Simulation summary

monoclinic hafnium oxide (P2_1/c), aluminum–lanthanum defect pair (AlHf–LaHf), charge -1, spin 1/2, about C1 symmetry, nucleus: Hf with 7 O at 2.02 to 2.30 Å, 3.59 Å from the atom with the most spin
functional: DD-PBE0 on HSE06 geometries
remark: this charge is never the stable one; the isotropic part lacks core polarization
isotropic hyperfine coupling constant of ¹⁷⁷Hf: -7.80 MHz
¹⁷⁷Hf anisotropic hyperfine parameter b (A∥ = a + 2b): 0.70 MHz